Simulation summary

DFT-PBEsol predicts that Sr4PbS5 (I4/mmm) has a reciprocal of the direction-averaged inverse hole effective mass of 0.224 m0, a polycrystalline shear modulus in the Voigt-Reuss-Hill approximation of 33.07 GPa, a Young's modulus (Voigt–Reuss–Hill average) of 82.54 GPa, a C11 of 97.99 GPa and a C12 of 47.61 GPa. vdW-DF3-opt1 gives BaCaPdO4 (P2/m) (remark: doubtful) a reciprocal of the direction-averaged inverse hole effective mass of 1.281 m0. DFT-r2SCAN predicts that Ba6SSe3Te2 (C2/m) has a reciprocal of the direction-averaged inverse hole effective mass of 0.522 m0. DFT-r2SCAN predicts that HgCd2S2Se (R3m) has a reciprocal of the direction-averaged inverse hole effective mass of 0.179 m0. r²SCAN+D4 gives ordered Mg0.5Zn0.5Te0.25S0.75 (Cm) (remark: doubtful) a reciprocal of the direction-averaged inverse hole effective mass of 0.477 m0. DFT-r2SCAN gives ordered Rb0.5Na0.5BeP (P4mm) (remark: doubtful) a reciprocal of the direction-averaged inverse hole effective mass of 0.452 m0. BEEF-vdW gives RbInO2 (R-3m) (remark: doubtful) a reciprocal of the direction-averaged inverse hole effective mass of 1.606 m0. WC predicts that ordered Mg0.5Cd0.5SiP2 (I-4) has a reciprocal of the direction-averaged inverse hole effective mass of 0.349 m0.